With a photodiode's simulation (drift-diffusion, with HSE06's gap and carriers and r2SCAN+rVV10's spectrum), we obtain for BaSn<sub>3</sub>S<sub>4</sub> (No. 6) a photodetector bandwidth of 4.54 GHz, a η × f<sub>3dB</sub> of 4.37 GHz, a J<sub>sat</sub> of 1000.9 A/cm² and a QE at 980 nm of 96 %. Calculations on GeAsSe (No. 52) (wavelength: 355, thickness: 2000, diameter: 50, bias: 3, gap: HSE06, bands: semilocal) with a photodiode's simulation (drift-diffusion, with HSE06's gap and AMSET on r2SCAN's bands) yield a photodetector bandwidth of 3.11 GHz, a QE at 355 nm of 100 %, a η × f<sub>3dB</sub> of 3.11 GHz and a J<sub>sat</sub> of 160.2 A/cm². With a photodiode's simulation (drift-diffusion, with HSE06's gap and AMSET on r2SCAN's bands), we obtain for TlLaS<sub>2</sub> (No. 166) (remark: for evenly absorbed light, since the calculation absorbs none) a photodetector bandwidth of 2.31 GHz and a J<sub>sat</sub> of 1397.4 A/cm². With a photodiode's simulation (drift-diffusion, with HSE06's gap and AMSET on r2SCAN's bands), we obtain for Te<sub>2</sub>O<sub>5</sub> (No. 4) a photodetector bandwidth of 0.90 GHz, a η × f<sub>3dB</sub> of 0.90 GHz, a J<sub>sat</sub> of 86.8 A/cm² and a QE at 193 nm of 100 %. With a photodiode's simulation (drift-diffusion, with HSE06's gap and AMSET on r2SCAN's bands), we obtain for Li<sub>8</sub>TiS<sub>6</sub> (No. 185) a photodetector bandwidth of 0.31 GHz, a η × f<sub>3dB</sub> of 0.31 GHz, a J<sub>sat</sub> of 13.4 A/cm² and a QE at 193 nm of 100 %. Calculations on Na<sub>2</sub>CdGe<sub>2</sub>S<sub>6</sub> (No. 9) with a photodiode's simulation (drift-diffusion, with HSE06's gap and AMSET on r2SCAN's bands) yield a photodetector bandwidth of 0.80 GHz, a η × f<sub>3dB</sub> of 0.44 GHz, a J<sub>sat</sub> of 173.0 A/cm² and a QE at 355 nm of 55 %. With a photodiode's simulation (drift-diffusion, with HSE06's gap and carriers and r2SCAN+rVV10's spectrum), we obtain for Bi2SeS2 (R3m) (wavelength: 940, thickness: 800, diameter: 10, bias: 2.8, gap: HSE06, bands: hse06) a photodetector bandwidth of 22.29 GHz, a QE at 940 nm of 88 %, a η × f<sub>3dB</sub> of 19.57 GHz and a J<sub>sat</sub> of 17291.4 A/cm². Calculations on Cs<sub>5</sub>AgTi<sub>6</sub>Se<sub>27</sub> (No. 159) with a photodiode's simulation (drift-diffusion, with HSE06's gap and AMSET on r2SCAN's bands) yield a photodetector bandwidth of 0.33 GHz, a η × f<sub>3dB</sub> of 0.33 GHz, a J<sub>sat</sub> of 23.2 A/cm² and a QE at 670 nm of 100 %. With a photodiode's simulation (drift-diffusion, with HSE06's gap and carriers and r2SCAN+rVV10's spectrum), we obtain for Ba6BiP3 (Pmn21) (wavelength: 355, thickness: 2000, diameter: 50, bias: 3, gap: HSE06, bands: hse06) a photodetector bandwidth of 2.27 GHz, a QE at 355 nm of 100 %, a η × f<sub>3dB</sub> of 2.27 GHz and a J<sub>sat</sub> of 157.6 A/cm². With a photodiode's simulation (drift-diffusion, with HSE06's gap and AMSET on r2SCAN's bands), we obtain for AcGaO3 (Pm-3m) (remark: for evenly absorbed light, since the calculation absorbs none) a photodetector bandwidth of 2.36 GHz and a J<sub>sat</sub> of 2249.9 A/cm². With a photodiode's simulation (drift-diffusion, with HSE06's gap and AMSET on r2SCAN's bands), we obtain for calcite-type InBO<sub>3</sub> (No. 167) a photodetector bandwidth of 3.77 GHz, a η × f<sub>3dB</sub> of 3.77 GHz, a J<sub>sat</sub> of 332.3 A/cm² and a QE at 193 nm of 100 %. Calculations on Ag<sub>2</sub>InGaO<sub>4</sub> (No. 164) (wavelength: 355, thickness: 2000, diameter: 80, bias: 5, gap: HSE06, bands: semilocal, hole mobility: 23) with a photodiode's simulation (drift-diffusion from r2SCAN and HSE06, with an input set by hand) (remark: with an input set by hand) yield a photodetector bandwidth of 2.39 GHz, a QE at 355 nm of 50 %, a η × f<sub>3dB</sub> of 1.20 GHz and a J<sub>sat</sub> of 356.9 A/cm². Calculations on Cd<sub>4</sub>TeS<sub>3</sub> (No. 121) (wavelength: 670, thickness: 2500, diameter: 30, bias: 5, gap: HSE06, bands: semilocal) with a photodiode's simulation (drift-diffusion, with HSE06's gap and AMSET on r2SCAN's bands) yield a photodetector bandwidth of 9.68 GHz, a QE at 670 nm of 100 %, a η × f<sub>3dB</sub> of 9.67 GHz and a J<sub>sat</sub> of 827.0 A/cm². Calculations on Ag4Bi2O5 (Pnna) with a photodiode's simulation (drift-diffusion, with HSE06's gap and AMSET on r2SCAN's bands) yield a photodetector bandwidth of 0.35 GHz, a η × f<sub>3dB</sub> of 0.35 GHz, a J<sub>sat</sub> of 27.3 A/cm² and a QE at 248 nm of 100 %. Calculations on Na<sub>2</sub>Zn<sub>2</sub>Si<sub>2</sub>O<sub>7</sub> (No. 40) with a photodiode's simulation (drift-diffusion, with HSE06's gap and AMSET on r2SCAN's bands) yield a photodetector bandwidth of 2.91 GHz, a η × f<sub>3dB</sub> of 2.91 GHz, a J<sub>sat</sub> of 194.5 A/cm² and a QE at 193 nm of 100 %. Calculations on Ruddlesden-Popper Ba2ZrO4 (I4/mmm) (wavelength: 193, thickness: 2000, diameter: 50, bias: 3, gap: HSE06, bands: semilocal, electron mobility: 16) with a photodiode's simulation (drift-diffusion from r2SCAN and HSE06, with an input set by hand) (remark: with an input set by hand) yield a photodetector bandwidth of 1.21 GHz, a QE at 193 nm of 100 %, a η × f<sub>3dB</sub> of 1.21 GHz and a J<sub>sat</sub> of 268.2 A/cm².